the reaction HCOOH* → HCOO* + H* on Ru(0001) precovered with 5.9 Cl per nm², 1.02 nm² cell | r2SCAN+rVV10//rev-vdW-DF2 (remark: the same calculation in rev-vdW-DF2 missed its lab check on clean surfaces' barriers) | activation barrier from the adsorbed reactant: 0.44 eV | reverse activation barrier from the separately adsorbed products: 1.22 eV | energy of the transition state less that on the clean surface, both relative to the gas: 0.11 eV
reaction Ir(MeCp)(cod)* → Ir(cod)* + (MeCp)* on Ir(111) precovered with 5.6 NH per nm², 1.61 nm² cell, cod: 1,5-cyclooctadiene | optB88-vdW//rev-vdW-DF2 (remark: the same calculation in rev-vdW-DF2 missed its lab check on clean surfaces' barriers; the layer has a lower arrangement that the search missed; the search may have missed a lower arrangement of the layer; DFT didn't follow the whole path) | activation barrier from the adsorbed reactant: 1.88 eV | energy of the transition state relative to the gas-phase reactant: 0.58 eV